First-principles data

compound  symmetry  system  functional  remark  result
ordered SnS1.5Te0.5  Pm  fixed W2S3Te cell  optB88-vdW  -  mean density of states in a window of roughly ±0.2 eV centred on EF 0.384 states/eV per atom
Ir8Mn  I4/mmm  -  r²SCAN  -  mean density of states in a window of roughly ±0.2 eV centred on EF 0.760 states/eV per atom; spin polarisation near the Fermi level 4.02 %; largest atomic spin magnetic moment 3.377 μB
CuGaLaNi  R3m  -  M11-L  -  mean density of states in a window of roughly ±0.2 eV centred on EF 0.725 states/eV per atom; average band velocity magnitude at EF 3.722 10⁵ m/s
AuLa2O2  I4/mmm  -  r²SCAN  -  mean density of states in a window of roughly ±0.2 eV centred on EF 0.297 states/eV per atom; Drude ħω_p (rms average over x, y and z) 3.242 eV; bare in-plane plasma frequency ωp,ab 3.957 eV; c-axis Drude plasma frequency 0.462 eV; orientation-averaged ρλ product 26.01 10⁻¹⁶ Ω m²; basal-plane ρλ 17.45 10⁻¹⁶ Ω m²
AlBa2Ca  P4/mmm  -  r2SCAN+SOC  -  mean density of states in a window of roughly ±0.2 eV centred on EF 0.787 states/eV per atom; average band velocity magnitude at EF 3.401 10⁵ m/s
Al6RuSi2  P-62m  -  GGA-PBEsol  -  mean density of states in a window of roughly ±0.2 eV centred on EF 0.298 states/eV per atom; arithmetic mean of the Voigt and Reuss shear moduli 59.03 GPa; aggregate Young's modulus Y (VRH) 149.6 GPa; elastic stiffness coefficient c11 206.4 GPa; elastic stiffness coefficient c12 70.54 GPa; elastic stiffness coefficient c13 66.12 GPa
Ga3NPAs  P3m1  at 15 GPa  LDA  -  mean density of states in a window of roughly ±0.2 eV centred on EF 0.083 states/eV per atom
ordered ZrIn0.5Ga0.5  P4/mmm  -  HISS  -  mean density of states in a window of roughly ±0.2 eV centred on EF 0.422 states/eV per atom; average band velocity magnitude at EF 6.188 10⁵ m/s; arithmetic mean of the Voigt and Reuss shear moduli 63.79 GPa; aggregate Young's modulus Y (VRH) 160.7 GPa; elastic stiffness coefficient c11 198.6 GPa; elastic stiffness coefficient c12 68.93 GPa
ordered Zr0.5Ti0.5Te2  C2/m  at 2 gigapascals  r2SCAN+D3(BJ)  -  mean density of states in a window of roughly ±0.2 eV centred on EF 0.326 states/eV per atom
ZrIr7  Fm-3m  -  GGA-PBEsol  -  mean density of states in a window of roughly ±0.2 eV centred on EF 0.728 states/eV per atom; arithmetic mean of the Voigt and Reuss shear moduli 201.2 GPa; aggregate Young's modulus Y (VRH) 504.0 GPa; elastic stiffness coefficient c11 543.8 GPa; elastic stiffness coefficient c12 237.6 GPa; elastic stiffness coefficient c44 241.5 GPa
AuInPd4  P3m1  -  r²SCAN  -  mean density of states in a window of roughly ±0.2 eV centred on EF 0.918 states/eV per atom; Drude ħω_p (rms average over x, y and z) 4.533 eV; bare in-plane plasma frequency ωp,ab 4.716 eV; c-axis Drude plasma frequency 4.143 eV; orientation-averaged ρλ product 10.87 10⁻¹⁶ Ω m²; basal-plane ρλ 8.895 10⁻¹⁶ Ω m²
GePd5PtSi2  Amm2  -  HSE06  -  mean density of states in a window of roughly ±0.2 eV centred on EF 0.152 states/eV per atom
YLaSi2  Pmc21  on the lattice of CaLaSi2  SOGGA  -  mean density of states in a window of roughly ±0.2 eV centred on EF 0.669 states/eV per atom
InNV2  P63/mmc  -  GGA-PBEsol  -  mean density of states in a window of roughly ±0.2 eV centred on EF 0.768 states/eV per atom; arithmetic mean of the Voigt and Reuss shear moduli 92.11 GPa; aggregate Young's modulus Y (VRH) 234.5 GPa; elastic stiffness coefficient c11 282.7 GPa; elastic stiffness coefficient c12 103.0 GPa; elastic stiffness coefficient c13 123.1 GPa
Ge3Ti2Zn  Amm2  -  r²SCAN  -  mean density of states in a window of roughly ±0.2 eV centred on EF 0.474 states/eV per atom
Mg4PtZnGe2  P-6m2  -  r²SCAN  -  mean density of states in a window of roughly ±0.2 eV centred on EF 0.375 states/eV per atom
PtTe5  Cmmm  at 1.5 gigapascals  r²SCAN  -  mean density of states in a window of roughly ±0.2 eV centred on EF 0.310 states/eV per atom
Al3AuSr  I4mm  -  r²SCAN  -  mean density of states in a window of roughly ±0.2 eV centred on EF 0.352 states/eV per atom; Drude ħω_p (rms average over x, y and z) 5.437 eV; bare in-plane plasma frequency ωp,ab 5.479 eV; orientation-averaged ρλ product 14.10 10⁻¹⁶ Ω m²; basal-plane ρλ 13.37 10⁻¹⁶ Ω m²; ρ × λ parallel to the c axis 15.82 10⁻¹⁶ Ω m²
AlCu2  Fm-3m  fixed Au2Al cell  r²SCAN  -  mean density of states in a window of roughly ±0.2 eV centred on EF 0.436 states/eV per atom; average band velocity magnitude at EF 10.38 10⁵ m/s; Drude ħω_p (rms average over x, y and z) 8.483 eV; orientation-averaged ρλ product 7.496 10⁻¹⁶ Ω m²
SSe5W2Zr  Cm  -  TM  doubtful  mean density of states in a window of roughly ±0.2 eV centred on EF 0.269 states/eV per atom
Al2CuTa  P4/mmm  -  r²SCAN  -  mean density of states in a window of roughly ±0.2 eV centred on EF 0.243 states/eV per atom; average band velocity magnitude at EF 6.850 10⁵ m/s; Drude ħω_p (rms average over x, y and z) 5.114 eV; bare in-plane plasma frequency ωp,ab 4.990 eV; c-axis Drude plasma frequency 5.351 eV; orientation-averaged ρλ product 15.75 10⁻¹⁶ Ω m²
Mo3Ta  Immm  +4.5% shear, axes [010] and [001]  r2SCAN+D3(BJ)-ATM  -  mean density of states in a window of roughly ±0.2 eV centred on EF 0.445 states/eV per atom; average band velocity magnitude at EF 7.517 10⁵ m/s; E_strain 15.65 meV per atom; shear stress σs 6.967 GPa
L12 GeNi3  -  ε_biax = -3% in the (111) plane  LDA  doubtful: the average over energy may be far from the value at the Fermi level itself, and can even change the other way  mean density of states in a window of roughly ±0.2 eV centred on EF 0.524 states/eV per atom
B4MoTa2Zr  Pmm2  -  TPSS  -  mean density of states in a window of roughly ±0.2 eV centred on EF 0.212 states/eV per atom